Calculated properties

1. amorphous-phase InGaZnO4, In atom (neighbours O at 2.14, 2.17, 2.18, 2.22, 2.28 and 2.36 Å; nearest metal Zn at 3.12 Å; 5.7 Å from the defect) at an O vacancy (charge +1; the missing O was bonded to 3 In and 1 Ga; nearest metals In at 2.0 Å, In at 2.1 Å, In at 2.4 Å, Ga at 2.4 Å and Ga at 2.9 Å): r2SCAN (remark: not checked against measurements; a learned potential made the glass; this method's Ga and In couplings were 30 to 70% too small in two measured radicals; the isotropic part lacks core polarization; this form is never the stable one in HSE06) ¹¹⁵In isotropic hyperfine coupling constant 89.2 MHz, smallest-magnitude eigenvalue of the In-115 hyperfine matrix 86.1 MHz, principal value of A(¹¹⁵In) with the second-largest magnitude 86.4 MHz, largest-magnitude eigenvalue of the In-115 hyperfine matrix 95.0 MHz